With RPBE, we obtain for Mg at the Σ17 (410)[001] symmetric tilt grain boundary in fcc Cu (one solute atom per 0.79 nm²) (remark: only its sign in r2SCAN was checked against measurements) a Rice-Wang strengthening energy per solute atom (positive = strengthening, negative = embrittling), solute left at its as-cleaved site of 0.33 eV.
Calculations on H impurity at the Σ9 (221)[1-10] symmetric tilt grain boundary in body-centered cubic Mo (solute coverage of one atom per 0.89 nm²) with RPBE (remark: only its sign in r2SCAN was checked against measurements) yield a change in ideal work of separation per segregant atom, Rice-Wang thermodynamic model, segregant at its most favourable site on either fracture surface (negative if embrittling) of -0.54 eV.